Task: estimate the PET-OMat-S (machine-learned potential) result for FePtPdNi (P2/m) (+4.5% uniaxial strain along [100], other dimensions held).
Answer: energy difference ΔE with respect to the unstrained lattice 20.62 meV per atom and uniaxial stress (tension positive) 7.412 GPa

Task: estimate the PET-MAD-S 1.6 (machine-learned potential) result for Sn3TiO8 (Immm, no. 71) (-1.5% uniaxial strain along [100]).
Answer: energy difference ΔE with respect to the unstrained lattice 2.799 meV per atom and uniaxial stress (tension positive) -5.102 GPa

Q: What does SevenNet-l3i5 (machine-learned potential) give for Pt5Co2Mn3 (P2/m, no. 10) (+2.25% shear strain between [001] and [010])?
A: The energy difference ΔE with respect to the unstrained lattice is 1.698 meV per atom and the tangential stress is 1.721 GPa.

Q: What does PET-OMAD-S (machine-learned potential) give for GeSi2N4 (Pm, no. 6) (-3% uniaxial strain along [010])?
A: The energy difference ΔE with respect to the unstrained lattice is 13.73 meV per atom and the uniaxial stress (tension positive) is -13.48 GPa.

Q: What does MACE-MPA-0 (machine-learned potential) give for antifluorite Rb2S (Fm-3m, no. 225) (-1% biaxial strain in the (001) plane)?
A: The energy difference ΔE with respect to the unstrained lattice is 0.918 meV per atom and the average in-plane normal stress (+ tensile, − compressive) is -0.375 GPa.

Task: estimate the PET-MAD-S 1.6 (machine-learned potential) result for Y4Ti3SnO14 (R-3m) (+3% shear strain between [1-100] and [11-20]).
Answer: energy difference ΔE with respect to the unstrained lattice 3.679 meV per atom and tangential stress 3.289 GPa

Q: What does PET-OMAD-S (machine-learned potential) give for Ir3Ge7-type Mo3Sb7 (+0.5% uniaxial strain along [111])?
A: The energy difference ΔE with respect to the unstrained lattice is 0.285 meV per atom and the uniaxial stress (tension positive) is 0.852 GPa.

Task: estimate the PET-OMAD-S (machine-learned potential) result for a two-dimensional crystal of SnSSe (+1% biaxial strain in its plane).
Answer: energy difference ΔE with respect to the unstrained lattice 1.988 meV per atom and average in-plane stress σ2D (+ tensile, − compressive) 0.774 N/m